DFT results

SevenNet-l3i5 (machine-learned potential) run on In3Al3PSb5 (#156), neutral indium antisite on the antimony site (InSb) (site 2 of 5), 36-atom supercell, referenced to the pure elements finished: energy of formation = 1.19 eV
PBEsol run on GeP (#160), ultrathin sheet, thickness 1 layer finished: valence band maximum below the vacuum level = 5.85 eV
PBEsol run on MnCo4Te6 (#148) (remark: not the ground state) finished: single-crystal elastic constant C13 = 76.68 GPa, single-crystal elastic constant C33 = 133.7 GPa, single-crystal elastic constant C44 = 54.13 GPa, ω_max(Γ) of the simulation cell = 224.9 cm^-1, highest spin magnetic moment among all atomic sites = 2.729 μ_B, ΔH_mix relative to Co5Te6 (R-3) and Mn5Te6 (R-3) = 16.27 meV/atom
PBEsol run on ordered In0.5Al0.5As0.25Sb0.75(11-20) surface (#156), t_film = 8.8 Å finished: surface energy = 0.46 J/m2